DFT results

With ωB97X-D3(BJ), we obtain for the saddle point for gas-phase formation of Rh(GeH3)(CO)4 from RhH(CO)4 and GeH2 by insertion (singlet pathway) a breaking Rh–H bond length of 1.99 angstrom, a breaking-bond Rh-H MBO of 0.24, a forming Rh–Ge bond length of 2.83 angstrom, a forming-bond Rh-Ge Mayer BO of 0.52, a forming Ge–H bond length of 1.58 angstrom and a forming-bond Ge-H Mayer BO of 0.66.
Calculations on the elementary step CoH(PF3)4* → Co(PF3)4* + H* on the Si termination of CoSi2(111) at 6.1 nm⁻² Co precoverage (1.49 nm² surface supercell) with RPBE//rev-vdW-DF2 (remark: the barrier may be far too high, as the path may not begin at the reactant's lowest pose; the program warned about an electronic state; only an estimate, as no saddle converged) yield an energy of the activated complex relative to the reactant in the gas phase of 1.61 eV.
Calculations on the reaction Fe(HCOO)* + HCOOH(g) → Fe(HCOO)2* + H* (on O) at a top Fe atom (originally bonded to 5 O) on bare (01-12) face of alpha-phase Fe2O3 (surface unit cell of 1.35 nm²) with r²SCAN+rVV10 (remark: not checked against measurements; a state may be metastable) yield a reaction energy for uptake of the ligand of -1.61 eV.
Calculations on an O atom (bonded to 3 In; 3.85 Å from the defect) at interstitial H (charge +1; as a hydroxyl; nearest metals In at 2.6 Å, In at 2.7 Å, In at 2.7 Å, In at 2.9 Å and In at 2.9 Å) in amorphous form of In2O3 with DFT-r2SCAN (remark: not checked against measurements; a learned potential made the glass; without the cell's charged background, about 0.2 eV higher per unit of positive charge; with the core hole its sign may differ) yield an O 1s binding energy shift without final-state effects, relative to the O average in the defect-free film of -0.22 eV and an initial-state chemical shift of the O 1s XPS binding energy from the same atom's defect-free value of 0.50 eV.
With r²SCAN on HSE06 geometries, we obtain for N at the O position in zircon (ZrSiO4) (charge +2, spin 1/2, about C1 symmetry, nucleus: Si with 3 O at 1.59 to 1.60 Å and 1 N at 1.83 Å, 1.83 Å from the atom with the most spin) (remark: a lower, rearranged state exists; the isotropic part lacks core polarization) a ²⁹Si a_iso of 23.7 MHz and an anisotropic ²⁹Si hyperfine constant b (A∥ = a + 2b) of 0.26 MHz.
Calculations on the gas-phase dissociative ionization e⁻ + Cu(nacnac)(CNMe) → Cu(CNMe)⁺ + nacnac + 2 e⁻ (CNMe: methyl isocyanide, nacnac: N,N'-dimethyl-2,4-pentanediiminato) with PBE0-D3(BJ)//ωB97X-D3(BJ) (remark: not checked against measurements) yield a minimum energy thermochemically required for the reaction at 0 K of 9.71 eV.
With RPBE ΔSCF on r²SCAN+rVV10 geometries, we obtain for a Mo atom (in ClMoO2; bonded to 2 O and Cl, and to Co of the surface) of the adsorbed product of the step MoO2Cl2 → MoO2Cl* + Cl* on clean Co(0001) (coverage = 1.19/nm2) (remark: its lab check passed, but had no case like this; its calibration, in a metal, may not carry over; the product may have lower forms; less sure for a transition metal in a compound) an E_B(Mo 3d5/2) (E_F = 0, calibrated to one experimental line) of 229.24 eV.
Calculations on the reaction As-Se + HF → As-F + H-Se of one molecule with one As-Se bond in amorphous As2Se3 network (scission of a representative 2.4 Å bond, with 3 Se around the attacked arsenic and 2 As subtending 100° at the leaving selenium) with r²SCAN+rVV10 (remark: this method missed its lab check on reaction energies; a learned potential made the glass) yield a Gibbs free energy of reaction at 25 °C with each gas at 1 bar of 0.78 eV, a Gibbs free energy of reaction at 400 °C with each gas at 1 bar of 1.29 eV and a Gibbs free energy of reaction at 900 °C with each gas at 1 bar of 1.94 eV.
With PW6B95-D3(BJ)//ωB97X-D3(BJ), we obtain for the gas-phase protolysis TaI5 + PH3 → Ta(PH2)I4 + HI (remark: the same calculation in ωB97M-V missed its lab check on activation energies; the saddle lies below the separated products) a ΔH‡(298 K) relative to separated reactants on the singlet surface of 56.7 kJ mol⁻¹.
With PBEsol on r²SCAN geometries, we obtain for Al on Ru's site (in the electrode's outer plane; nearest its centre are Al at 0.0 Å, O at 1.9 Å and Ru at 2.7 Å) in a stack of amorphous SiO2 film with Ru(0001) top and bottom electrodes and 1.1 × 10¹⁴ cm⁻² of extra oxygen (remark: atoms' shifts narrowly missed their lab check; one small model of the interface) a defect-induced initial-state ΔE_B(O 1s) for one atom at a distance of 1.9 Å from the defect center of -0.10 eV, a defect-induced chemical shift of the ruthenium 3d binding energy (initial state, one atom, 3rd highest value among 3 environments at 2.7 Å from the defect centre) of -0.29 eV, a defect-induced Ru 3d BE shift without final-state effects (one atom 2.7 Å from the defect center, 2nd highest signed value of the 3 site types there) of -0.18 eV, an initial-state ΔBE(Ru 3d) due to the defect (single atom, highest ΔBE of 3 site types 2.7 Å from defect center) of -0.10 eV, a defect-induced chemical shift of the ruthenium 3d binding energy (initial state, one atom, 3rd highest value among 3 environments at 2.8 Å from the defect centre) of -0.29 eV and an initial-state Ru 3d core-level binding-energy shift from the defect, 3-atom mean at 2.8 Å from the defect's centre, sort ranked 2nd highest in value of 3 there of -0.16 eV.
Calculations on the gas-phase oxidative addition Rh(C2H4)2(acac) + N2H4 → Rh(C2H4)2(acac)(NH2)2 (acac: acetylacetonate) with transition-state theory with Eckart tunneling on PW6B95-D3(BJ)//ωB97X-D3(BJ) (remark: the same calculation in ωB97M-V missed its lab check on rates; spin-contaminated; may be far slower at low pressure) yield a decadic logarithm of the reaction rate constant in cm³ per molecule per second at 100 °C in the high-pressure limit of -42.3, a decadic logarithm of the reaction rate constant in cm³ per molecule per second at 200 °C in the high-pressure limit of -36.3, a decadic logarithm of the reaction rate constant in cm³ per molecule per second at 300 °C in the high-pressure limit of -32.4 and a decadic logarithm of the reaction rate constant in cm³ per molecule per second at 400 °C in the high-pressure limit of -29.6.
With DFT-HSE06, we obtain for Ca at the Al position next to Si at the Al position in α-alumina (R-3c, no. 167) (charge +2, spin 1, about C1 symmetry, nucleus: Al with 6 O at 1.80 to 2.15 Å, 5.86 Å from the atom with the most spin) (remark: the isotropic part lacks core polarization) a ²⁷Al principal hyperfine constant A_ii (smallest in magnitude) of -11.8 MHz, an intermediate-magnitude principal component of A(²⁷Al) of -12.4 MHz and a largest-magnitude principal component of A(²⁷Al) of -12.7 MHz.
Calculations on an ordered monolayer of the aminosilane C16H21NSi (O-H* + R-SiMe2(NMe2) → O-SiMe2R* + HNMe2, R = biphenyl-4-yl) on 4H-SiC(0001), with one OH on each top Si atom (coverage 3.05 molecules nm⁻², 2 per surface cell) with r²SCAN+rVV10 on rev-vdW-DF2 geometries (remark: this kind of calculation missed its lab check; on the hexagonally stacked one of this polytype's two terraces; such changes were mostly too negative; the uncoated slab has two close forms, which differ in work function) yield a work function change upon coating (vacuum level shift, no band bending) of -0.27 eV.
With HISS, we obtain for N on O's site in amorphous Ga-Zn oxide (Ga:Zn = 1:2) (at an O site originally bonded to Ga at 1.77 Å, Zn at 1.90 Å, Zn at 1.96 Å) (remark: a learned potential made the glass; not checked against measurements, and a related check on crystals missed; one site in one model) an O vacancy filling energy relative to ½N2 (q = 0 empty, q = -1 filled, E_F at the CBM, negative if exothermic) of 0.04 eV and an O vacancy filling energy relative to ½N2 (q = +2 empty, q = -1 filled, E_F at the CBM, negative if exothermic) of -2.33 eV.
With PBE0-D3(BJ)/SMD//B3LYP-D4, we obtain for HF2⁻-induced Si–H bond rupture in SiH(SiH3)2-H (a molecular model of silicon) in aqueous media (1 extra explicit H2O, 1 M etchant, associative mechanism) (remark: this method missed its lab check; the change with temperature is unreliable; rough, as its top isn't a saddle; with so few waters the barrier may be far off) a log10 of the per-bond transition state theory rate in s⁻¹ at 80 °C in 1 M etchant of -0.5.
With r²SCAN with semicore states, we obtain for an O atom (bonded to 2 Ga at 1.76 to 1.77 Å) in amorphous oxide of In and Ga in the atomic ratio 1:2 (pristine, quenched model 7) (remark: such values missed their lab check; a learned potential made the glass) a nuclear quadrupole coupling constant C_Q of ¹⁷O of -6.96 MHz.